non-crystalline SiO2 with 4.1 surface OH groups per square nanometer, reaction O-[C4H12NSi]* + Ru(dmpd)2 → O-Ru(dmpd)* + [C4H12NSi]dmpd (Ru(dmpd)2 = bis(2,4-dimethylpentadienyl)ruthenium) at a full inhibitor layer of bis(dimethylamino)dimethylsilane (bound by SiMe2(NMe2)2 + H* → SiC4H12N* + C2H7N; 2.1 per nm²), 1.45 nm² of surface per supercell / ωB97M-V//r2SCAN+rVV10 (remark: not checked against measurements; a higher saddle may lie on the way; a spectator ligand has slipped on or left its metal; one patch of a glass that a learned potential made; the slab has a lower form) / transition-state energy (relative to the separated reactants): 3.71 eV / activation barrier (from the adsorbed state): 4.70 eV
bare W(110) slab, reaction [S]* + HfCp2Me2 → Me* + [S]Hf(C5H5)2Me* (HfCp2Me2 = bis(cyclopentadienyl)dimethylhafnium) at a full inhibitor layer of butanethiol (bound by BuSH → C4H9* + S* + ½ H2; 2.7 per nm²), 1.48 nm² of surface per supercell / optB88-vdW//r2SCAN+rVV10 (remark: not checked against measurements; from a constrained structure, not a true saddle) / transition-state energy (relative to the separated reactants): 0.48 eV / activation barrier (from the adsorbed state): 1.44 eV
bare Ru(0001), reaction Hf(MeCp)2Me(OMe) → C14H19HfO* + H* (by C-H scission; Hf(MeCp)2Me(OMe) = methoxo(methyl)bis(methylcyclopentadienyl)hafnium) at a full inhibitor layer of acetylacetone (enol) (bound by Hacac → C5H7O2* + ½ H2; 2.5 per nm²), 1.57 nm² cell / r2SCAN+rVV10 (remark: not checked against measurements) / transition-state energy (relative to the separated reactants): 0.70 eV / activation barrier (from the adsorbed state): 1.71 eV / shift of the transition-state energy by the inhibitor (inhibited less uninhibited surface, each at its best site): 3.03 eV / reaction energy (from the separated reactants to the adsorbed products): 0.42 eV